## SbSeCl in P63mc, Te_Se, 1 in 18
PET-OMat-S+D3(BJ) (machine-learned potential) results
substitution energy: 0.24 eV

## Rh2CuGe in Fm-3m, Ir_Rh, 1 in 16
HISS results
density of states within about 0.4 eV of the Fermi level: 0.248 states/eV per atom